Simulation summary

O on N's site in a stack of monoclinic HfO2(010) between TiN(001) electrodes with 3.7 more O per nm² (at a depth of 4.2 Å into the electrode from interface 1, bonded to 6 Ti, 9.4×10¹³ cm⁻²) was studied in r2SCAN (remark: one site in one model; not checked against measurements), where its defect formation energy at the electrode Fermi level, referenced to O2 and N2 molecules equals -1.64 eV. Mo on Al's site in a stack of amorphous Al2O3 between Mo(110) electrodes (2.3 Å off the electrode's outermost plane at interface 1, site: 4 O, 8.9×10¹³ per cm²) was studied in r2SCAN (remark: one site in one model; the defect moves or rebonds away from this site; includes another atom's leaving its site; includes a wider rearrangement of the stack; not checked against measurements), where its formation energy at the electrode's Fermi level (against bcc Mo and fcc Al) equals 2.61 eV. Al on W's site in a stack of orthorhombic Hf0.5Zr0.5O2 between W(001) electrodes with 6.0 more O per nm² (in the electrode's outer plane at interface 1, at a site bonded to 2 O + 6 W, 7.5×10¹³ per cm²) was studied in LAK (remark: one site in one model; far spins add noise; not checked against measurements), where its formation energy at the electrode's Fermi level (against fcc Al and bcc W) equals -1.29 eV. Within r2SCAN, the Si_Hf substitution in the Ti3AlC(001)/amorphous HfO2/Ti3AlC(001) sandwich (3.2 Å from the electrode's outer plane at interface 1, in the amorphous HfO2, at a site bonded to 1 Al + 5 O, 7.2×10¹³ per cm²) (remark: one site in one model; not checked against measurements) is found to have a defect formation energy (DFE) at the electrode EF for Si and Hf(hcp) reservoirs of 3.63 eV. N substituting for O in a stack of amorphous Al2O3 sandwiched between TiN(001) electrodes, with 5.2 nm⁻² of excess O (1.9 Å from the outermost electrode layer at interface 1, site with 2 Al + 1 Ti nearest neighbours, areal density 8.6×10¹³ cm⁻²) was studied in HSE06 (remark: one site in one model; not checked against measurements), where its defect formation energy at the electrode Fermi level, referenced to N2 and O2 molecules equals 3.73 eV. Within r2SCAN, aluminum on titanium's site in a stack of monoclinic ZrO2(010) sandwiched between TiN(001) electrodes with 5.5 more oxygen atoms per nm² (1.0 Å from the outermost electrode layer at interface 1, site with 5 N + 1 O nearest neighbours, areal density 9.2×10¹³ cm⁻²) (remark: one site in one model; the defect moves or rebonds away from this site; not checked against measurements) is found to have an E^f with the electron chemical potential at the electrode Fermi level, referred to elemental fcc Al and hcp Ti of 1.54 eV. Within LAK, an N vacancy in a stack of orthorhombic Hf0.5Zr0.5O2 between TiN(111) electrodes with 5.6 more O per nm² (3.5 Å inside the electrode from interface 1, at a site bonded to 6 Ti, 6.3×10¹³ per cm²) (remark: one site in one model; not checked against measurements) is found to have a formation energy at the metal gate Fermi level, chemical potential from N2 molecules of 2.92 eV. interstitial N in a TaN(001)/m-HfO2(001)/TaN(001) stack (2.2 Å from the outermost electrode layer at interface 1, areal density 7.5×10¹³ cm⁻²) was studied in r2SCAN (remark: one site in one model; includes another atom's leaving its site; includes a wider rearrangement of the stack; not checked against measurements), where its formation energy at the metal gate Fermi level, chemical potential from N2 molecules equals -3.81 eV. an oxygen vacancy in an O-rich Mo(110)/a-SiO2/Mo(110) stack (1.8 additional O per nm²) (in a-SiO2, 6.1 Å from the outermost atomic plane of the electrode at interface 2, coordinated by 2 Si, 8.9×10¹³ cm⁻²) was studied in HSE06 (remark: one site in one model; includes a wider rearrangement of the stack; not checked against measurements), where its formation energy at the metal gate Fermi level, chemical potential from O2 molecules equals 4.87 eV and its ΔE(O at this site → O interstitial inside the metal electrode), negative if downhill equals 4.26 eV. an O vacancy in a stack of amorphous HfO2 between Ru(0001) electrodes (5.5 Å from the electrode's outer plane at interface 1, in the amorphous HfO2, at a site bonded to 3 Hf, 10.5×10¹³ per cm²) was studied in LAK (remark: one site in one model; the defect moves or rebonds away from this site; includes another atom's leaving its site; includes a wider rearrangement of the stack; a lone defect's would differ; far spins add noise; not checked against measurements), where its formation energy at the metal gate Fermi level, chemical potential from O2 molecules equals 3.79 eV, its ΔE(O at this site → O interstitial inside the metal electrode), negative if downhill equals 4.89 eV and its energy to move O from this site to the nearer interface (negative if favorable) equals 0.33 eV. interstitial O in a stack of monoclinic HfO2(010) between Mo(110) electrodes with 5.6 more O per nm² (3.3 Å inside the electrode from interface 1, 9.4×10¹³ per cm²) was studied in PBEsol (remark: one site in one model; not checked against measurements), where its formation energy at the metal gate Fermi level, chemical potential from O2 molecules equals -0.97 eV. N interstitial in a TaN(001)/amorphous Al2O3/TaN(001) stack containing 4.8 additional O per nm² (in the outermost atomic layer of the electrode at interface 1, areal density 8.0×10¹³ cm⁻²) was studied in PBEsol (remark: one site in one model; not checked against measurements), where its formation energy at the metal gate Fermi level, chemical potential from N2 molecules equals 1.01 eV. O at C's lattice site in an m-HfO2(001) stack between TaC(001) electrodes (1.1 Å from the outermost electrode layer at interface 1, site with 1 Hf + 5 Ta nearest neighbours, areal density 7.5×10¹³ cm⁻²) was studied in HSE06 (remark: one site in one model; the defect moves or rebonds away from this site; includes another atom's leaving its site; includes a wider rearrangement of the stack; not checked against measurements), where its formation energy at the electrode's Fermi level (against O2 molecules and graphite) equals -3.43 eV.